Calculated properties

Compound, Symmetry, Functional, Computed lowest direct bandgap [eV]
Rb2MgSiS4, #5, r2SCAN+rVV10, 3.75
BeC7N2, #119, HSE06, 4.05